Relaxed structures from a DFT study of the ligand transfer O* + Hhfac → O-H* + hfac*, which hands hfac to a top Y atom (originally bonded to 5 O) on bare bixbyite Y2O3(111)

They can include metastable forms and reference structures, such as a clean host or a free molecule. Learned potentials proposed many of the starting structures, and made any amorphous part.

A slab (C5F6H2O74Y48), relaxed in r2SCAN+rVV10 with the first 40 atoms held:
135
Lattice="14.9658 0 0 -7.4829 12.9608 0 0 0 27.5" pbc="T T F"
O -0.028 6.558 6
O -1.793 9.699 6
O 1.81 9.658 6
O 3.585 6.307 6.317
O -3.818 6.697 6.316
O 0.222 12.912 6.317
O 9.199 3.11 6.449
O 7.665 6.412 6.45
O 10.955 0.029 6.457
O 5.573 3.434 6.451
O 2.027 3.454 6.459
O 9.457 9.473 6.458
Y -0.003 8.639 6.75
Y 7.278 2.026 6.811
Y 9.565 5.29 6.811
Y 5.596 5.64 6.811
Y -1.866 5.791 6.893
Y 3.394 8.45 6.894
Y -1.538 11.675 6.894
Y 11.103 2.109 7.04
Y 3.754 2.286 7.041
Y 1.62 5.534 7.039
Y 7.582 8.562 7.041
Y -3.504 8.785 7.039
Y 1.873 11.597 7.039
Y 0.318 2.337 7.259
Y -5.621 11.512 7.259
Y 5.294 12.068 7.259
O 1.976 0.774 7.368
O 13.301 1.325 7.368
O 7.161 10.857 7.368
O 5.379 0.816 7.641
O 11.563 4.25 7.64
O 5.496 7.889 7.642
O -0.355 4.382 7.806
O 3.86 10.463 7.805
O -3.515 11.071 7.805
O -1.696 7.598 8.076
O 1.743 7.694 8.076
O -0.058 10.624 8.076
O 7.546 2.285 8.984
O 5.681 5.269 8.981
O 9.204 5.397 8.981
O 10.997 1.905 9.216
O 3.64 2.484 9.219
O 7.82 8.57 9.214
O 0.292 2.113 9.445
O 2.009 5.139 9.355
O -4.061 8.649 9.356
O -5.805 11.655 9.436
O 2.027 12.136 9.355
O 5.511 12.156 9.434
Y 2.138 0.877 9.835
Y 5.591 1.321 9.824
Y 11.009 4.156 9.815
Y 5.853 7.463 9.81
Y 7.17 10.672 9.829
Y 13.13 1.4 9.859
Y -0.001 4.331 10.012
Y 7.491 4.321 10.025
Y -3.751 10.795 10.014
Y 3.733 10.802 10.022
Y 9.111 1.187 10.219
Y 3.94 4.492 10.193
Y 1.825 7.261 10.214
Y 9.38 7.296 10.232
Y -2.149 7.755 10.198
Y 0.302 10.906 10.193
O -0.291 6.54 10.602
O 1.989 9.457 10.62
O -1.717 9.935 10.576
O -2.004 3.513 10.67
O 5.452 9.466 10.673
O -3.438 12.943 10.682
O 11.326 6.147 10.826
O 3.962 6.745 10.81
O 7.165 0.057 10.867
O 5.77 3.225 11.087
O 9.272 3.38 11.092
O 7.402 6.355 11.068
O 13.189 0.925 11.985
O 1.7 1.04 11.962
O 7.543 10.979 11.958
O 0.362 4.271 12.225
O -3.979 10.543 12.235
O 3.642 11.17 12.214
O 9.462 0.824 12.362
O 3.388 4.397 12.376
O 9.582 7.816 12.405
O 0.244 10.68 12.528
O 1.667 7.341 12.679
O -1.997 7.857 12.662
Y -0.315 6.322 12.782
Y -1.892 10.069 12.768
Y 2.197 9.604 12.86
Y -1.601 3.109 12.967
Y 11.21 6.343 12.999
Y 3.833 6.579 12.982
Y 5.616 10.019 12.982
Y -3.965 12.82 13.003
Y 0.051 12.834 13.026
Y 1.836 2.844 13.14
Y 9.018 9.93 13.147
Y 11.514 0.166 13.24
Y 5.26 3.428 13.179
Y 7.683 6.615 13.233
Y 14.951 -0.001 13.283
Y 9.462 2.979 13.284
O -2.019 5.189 13.569
O 9.384 5.189 13.615
O 5.732 5.546 13.599
O 4.03 8.63 13.555
O -1.928 12.14 13.576
O 11.433 2.377 13.673
O 7.259 8.689 13.716
O 3.787 1.962 13.752
O 7.202 2.218 13.774
O 0.024 2.078 14.035
O -5.684 11.909 14.031
O 5.673 11.938 14.058
O 1.891 11.513 14.578
H 7.156 2.16 14.737
O 9.31 1.265 15.245
F 1.491 9.065 15.396
F -0.459 9.942 15.732
C 1.398 11.422 15.737
C 0.844 10.031 16.097
C 8.925 0.821 16.342
C 1.204 12.433 16.668
F 7.555 2.644 16.912
C 8.585 1.898 17.389
F 0.925 9.723 17.384
F 9.617 2.718 17.581
H 0.807 12.186 17.64
F 8.209 1.405 18.572

A slab (C5F6H2O74Y48), relaxed in r2SCAN+rVV10 with the first 40 atoms held:
135
Lattice="14.9658 0 0 -7.4829 12.9608 0 0 0 27.5" pbc="T T F"
O -0.028 6.558 6
O -1.793 9.699 6
O 1.81 9.658 6
O 3.585 6.307 6.317
O -3.818 6.697 6.316
O 0.222 12.912 6.317
O 9.199 3.11 6.449
O 7.665 6.412 6.45
O 10.955 0.029 6.457
O 5.573 3.434 6.451
O 2.027 3.454 6.459
O 9.457 9.473 6.458
Y -0.003 8.639 6.75
Y 7.278 2.026 6.811
Y 9.565 5.29 6.811
Y 5.596 5.64 6.811
Y -1.866 5.791 6.893
Y 3.394 8.45 6.894
Y -1.538 11.675 6.894
Y 11.103 2.109 7.04
Y 3.754 2.286 7.041
Y 1.62 5.534 7.039
Y 7.582 8.562 7.041
Y -3.504 8.785 7.039
Y 1.873 11.597 7.039
Y 0.318 2.337 7.259
Y -5.621 11.512 7.259
Y 5.294 12.068 7.259
O 1.976 0.774 7.368
O 13.301 1.325 7.368
O 7.161 10.857 7.368
O 5.379 0.816 7.641
O 11.563 4.25 7.64
O 5.496 7.889 7.642
O -0.355 4.382 7.806
O 3.86 10.463 7.805
O -3.515 11.071 7.805
O -1.696 7.598 8.076
O 1.743 7.694 8.076
O -0.058 10.624 8.076
O 7.546 2.285 8.984
O 5.681 5.269 8.981
O 9.205 5.398 8.981
O 10.997 1.905 9.216
O 3.64 2.485 9.219
O 7.82 8.57 9.214
O 0.291 2.113 9.445
O 2.008 5.138 9.355
O -4.06 8.65 9.357
O -5.804 11.654 9.437
O 2.027 12.136 9.354
O 5.512 12.155 9.434
Y 2.137 0.877 9.835
Y 5.59 1.322 9.823
Y 11.01 4.156 9.815
Y 5.853 7.463 9.809
Y 7.17 10.671 9.829
Y 13.129 1.399 9.861
Y -0.001 4.33 10.012
Y 7.491 4.321 10.025
Y -3.751 10.796 10.014
Y 3.734 10.802 10.022
Y 9.112 1.186 10.218
Y 3.939 4.492 10.193
Y 1.825 7.261 10.213
Y 9.381 7.296 10.232
Y -2.149 7.756 10.197
Y 0.303 10.906 10.194
O -0.291 6.54 10.602
O 1.988 9.457 10.62
O -1.715 9.936 10.579
O -2.005 3.513 10.671
O 5.453 9.465 10.672
O -3.439 12.943 10.682
O 11.328 6.147 10.825
O 3.961 6.745 10.81
O 7.163 0.057 10.866
O 5.77 3.224 11.087
O 9.272 3.379 11.092
O 7.402 6.355 11.067
O 13.184 0.924 11.987
O 1.699 1.04 11.962
O 7.542 10.98 11.958
O 0.362 4.271 12.225
O -3.978 10.543 12.235
O 3.645 11.168 12.211
O 9.461 0.821 12.358
O 3.388 4.396 12.375
O 9.582 7.817 12.405
O 0.248 10.685 12.537
O 1.667 7.34 12.681
O -1.996 7.858 12.665
Y -0.315 6.321 12.782
Y -1.892 10.07 12.768
Y 2.2 9.602 12.862
Y -1.604 3.107 12.967
Y 11.211 6.344 12.999
Y 3.833 6.578 12.981
Y 5.617 10.02 12.982
Y -3.967 12.821 13.003
Y 0.045 12.84 13.023
Y 1.834 2.843 13.141
Y 9.018 9.93 13.147
Y 11.509 0.162 13.245
Y 5.259 3.428 13.179
Y 7.683 6.615 13.232
Y 9.461 2.98 13.281
Y 7.466 12.958 13.283
O -2.02 5.188 13.569
O 9.385 5.189 13.612
O 5.732 5.545 13.599
O 4.033 8.628 13.554
O -1.93 12.142 13.575
O 11.43 2.376 13.675
O 7.261 8.689 13.716
O 3.787 1.962 13.753
O 7.203 2.221 13.775
O 0.023 2.077 14.035
O -5.685 11.909 14.031
O 5.672 11.937 14.06
O 1.939 11.477 14.593
H 7.16 2.161 14.738
O 9.309 1.227 15.224
F 1.494 9.034 15.393
F -0.432 9.939 15.789
C 1.445 11.39 15.75
C 0.881 10.005 16.117
C 8.953 0.791 16.334
C 1.254 12.406 16.679
F 7.578 2.608 16.91
C 8.624 1.876 17.375
F 0.995 9.689 17.4
F 9.652 2.708 17.536
H 0.867 12.163 17.656
F 8.278 1.394 18.571

A slab (C5F6H2O74Y48), relaxed in r2SCAN+rVV10 with the first 40 atoms held:
135
Lattice="14.9658 0 0 -7.4829 12.9608 0 0 0 27.5" pbc="T T F"
O -0.028 6.558 6
O -1.793 9.699 6
O 1.81 9.658 6
O 3.585 6.307 6.317
O -3.818 6.697 6.316
O 0.222 12.912 6.317
O 9.199 3.11 6.449
O 7.665 6.412 6.45
O 10.955 0.029 6.457
O 5.573 3.434 6.451
O 2.027 3.454 6.459
O 9.457 9.473 6.458
Y -0.003 8.639 6.75
Y 7.278 2.026 6.811
Y 9.565 5.29 6.811
Y 5.596 5.64 6.811
Y -1.866 5.791 6.893
Y 3.394 8.45 6.894
Y -1.538 11.675 6.894
Y 11.103 2.109 7.04
Y 3.754 2.286 7.041
Y 1.62 5.534 7.039
Y 7.582 8.562 7.041
Y -3.504 8.785 7.039
Y 1.873 11.597 7.039
Y 0.318 2.337 7.259
Y -5.621 11.512 7.259
Y 5.294 12.068 7.259
O 1.976 0.774 7.368
O 13.301 1.325 7.368
O 7.161 10.857 7.368
O 5.379 0.816 7.641
O 11.563 4.25 7.64
O 5.496 7.889 7.642
O -0.355 4.382 7.806
O 3.86 10.463 7.805
O -3.515 11.071 7.805
O -1.696 7.598 8.076
O 1.743 7.694 8.076
O -0.058 10.624 8.076
O 7.565 2.274 8.986
O 5.679 5.269 8.974
O 9.202 5.394 8.976
O 10.995 1.897 9.21
O 3.63 2.481 9.213
O 7.812 8.577 9.207
O 2.006 5.128 9.349
O 0.288 2.101 9.439
O -4.053 8.662 9.353
O -5.801 11.649 9.438
O 2.039 12.14 9.376
O 5.503 12.147 9.442
Y 2.141 0.872 9.829
Y 5.59 1.338 9.815
Y 13.119 1.398 9.819
Y 11.011 4.179 9.821
Y 5.839 7.453 9.801
Y 7.175 10.661 9.83
Y 0.005 4.322 10.001
Y 7.491 4.318 10.027
Y -3.742 10.794 10.02
Y 3.734 10.791 10.014
Y 3.951 4.476 10.211
Y 1.812 7.224 10.202
Y 9.378 7.3 10.224
Y -2.156 7.752 10.208
Y 0.306 10.935 10.205
Y 9.128 1.202 10.258
O -1.992 3.483 10.633
O -0.304 6.518 10.6
O 1.966 9.44 10.6
O -1.684 9.947 10.606
O 5.441 9.461 10.678
O -3.432 12.943 10.677
O 11.308 6.176 10.812
O 3.952 6.736 10.817
O 7.17 0.075 10.854
O 5.748 3.24 11.048
O 7.383 6.368 11.033
O 9.295 3.361 11.07
O 1.683 1.028 11.954
O 13.11 0.96 11.987
O 7.544 10.972 11.953
O 0.364 4.233 12.228
O -3.966 10.534 12.24
O 3.603 11.119 12.24
O 3.386 4.371 12.379
O 9.556 7.856 12.375
O 9.518 0.829 12.468
O 1.637 7.303 12.652
O -1.995 7.864 12.681
O 0.323 10.746 12.673
Y -0.367 6.299 12.784
Y 2.165 9.503 12.782
Y -1.864 10.082 12.786
Y -1.516 3.076 12.884
Y 7.397 0.064 13.023
Y 11.154 6.378 13.038
Y 3.822 6.514 12.989
Y 5.612 9.96 12.982
Y -3.974 12.806 12.992
Y 1.882 2.828 13.146
Y 11.548 0.066 13.202
Y 5.369 3.358 13.211
Y 7.631 6.632 13.194
Y 9.019 9.922 13.151
Y 9.251 3.027 13.311
O -2.118 5.093 13.26
Y 7.492 12.934 13.283
O 9.286 5.227 13.424
O 7.252 2.233 13.546
O 5.728 5.531 13.572
O 3.997 8.59 13.561
O -1.966 12.132 13.574
O 3.814 1.93 13.719
O 7.253 8.704 13.732
O 0.042 2.057 14.033
O -5.694 11.909 14.035
O 5.694 11.886 14.021
O 11.558 2.273 14.064
C 11.289 2.693 15.406
O 10.102 3.361 15.45
F -1.1 6.63 15.426
F 10.378 0.464 15.51
H 10.536 4.726 15.487
O 11.251 5.526 15.579
C 12.445 3.509 15.944
C -2.619 4.843 15.948
C 11.167 1.381 16.23
H -1.603 3.016 16.229
F 12.335 0.764 16.409
C -1.484 5.719 16.403
F -0.382 5.028 16.699
F 10.578 1.535 17.4
F -1.813 6.467 17.458
